At the r2SCAN level, orthorhombic HgCu2GeSe2Te2 in Fmm2, #42 (+0.8% (010) biaxial strain) shows a lowest Γ-point phonon frequency excluding acoustic modes (imaginary reported as negative) of 27.23 cm-1.